DFT results

crystal	space group	system	functional	q_Bader(O) for one atom 3.1 Å from the defect center [e]	q_Bader(Hf) for one atom 3.2 Å from the defect center [e]	q_Bader(O) for one atom 3.3 Å from the defect center [e]	q_Bader(O) for one atom 3.4 Å from the defect center [e]	q_Bader(Hf) for one atom 3.5 Å from the defect center [e]	q_Bader(Hf) for one atom 3.6 Å from the defect center [e]
HfZrO4	Pc	Al on Zr's site next to F on O's site, polar orthorhombic phase, Hf and Zr in alternate (001) planes, charge -2, on the O site with 2 Zr at 2.04 to 2.16 Å and 1 Hf at 2.13 Å	DFT (r2SCAN)	-1.31	2.65	-1.34	-1.36	2.42	2.64